Computed values

According to ωB97X-D3(BJ), gaseous TaF4(OiPr)⁺ (doublet, cation of: tetrafluoro(isopropoxo)tantalum) has a maximum F-Ta-O angle of 174 deg.

According to ωB97X-D3(BJ), gaseous TaF5(OMe2)⁻ (doublet, anion of: (dimethyl ether)pentafluorotantalum) has a maximum F-Ta-O angle of 176 deg.

At the ωB97X-D3(BJ) level, gaseous TaOF3⁻ (doublet, anion of: trifluorooxotantalum) shows a maximum F-Ta-O angle of 127 deg.